ScEuGe2O7 in C2, No. 5 | r2SCAN meta-GGA | E above hull 13 meV per atom | E_coh 5.71 eV atom⁻¹ | ρ_calc 5.14 g/cm³
Sn3In8Sr3 in Immm, No. 71 | r2SCAN meta-GGA | mean Bader atomic volume of strontium 21.7 Å3 | mean Bader atomic volume of indium 30.5 Å3 | mean Bader atomic volume of tin 32.3 Å3
P2Se in Pm, No. 6 | r2SCAN+rVV10 | mean Bader atomic volume of phosphorus 21.5 Å3 | mean Bader atomic volume of selenium 29.9 Å3
Al2Cu2Te3S in C2, No. 5 | r2SCAN+rVV10 | energy separation between the two highest valence bands 0.12 eV